Computed values

formula; space group; system; method; result
Ca3Mg6Sn2Si3; P63/m; start: r²SCAN; G0W0@r2SCAN; "smallest direct energy gap from single-shot GW with r²SCAN orbitals and eigenvalues 0.54 eV; Eg,dir − Eg (G0W0 on r2SCAN) 0.00 eV"
Ba4SrGe2N6; Cc; (110) surface; r²SCAN; surface energy σ 0.7 J/m²
MgPdAs; F-43m; (110) surface; PBEsol; work function φ 4.4 eV
In4GaN5; P21; -; r2SCAN with the gap of HSE06, with independent particles; "extinction coefficient κ of the film at a wavelength of 193 nm 1.23; Re(ñ) of the film at 193 nm 2.24"
Ti2Ta3Ge3; P63/mcm; -; r²SCAN; net spin moment 0.0 μB/atom
Ba3Cu2Sn2Se8; Fdd2; -; HSE06; E_form -1.2 eV per atom
KNaAl2Sb8; P21/m; -; AMSET without the carriers' screening of phonons (r2SCAN's bands fitted to HSE06's, with spin-orbit coupling); "S (AMSET, ne = 10¹⁹ cm⁻³, T = 600 K) -351 μV/K; intrinsic electron–polar-phonon scattering rate at 600 K 51.7 per ps; relative contribution of polar optical phonons to electron scattering in the pure crystal at 600 K 78 %; electron conductivity σn at 600 K (10¹⁹ electrons/cm³, AMSET) 107 S/cm"
TlLaGa4I8; I-4; -; r2SCAN+rVV10; "mass density 5.39 g/cc; decomposition energy (negative if stable) 101 meV/atom; E_coh 2.91 eV per atom"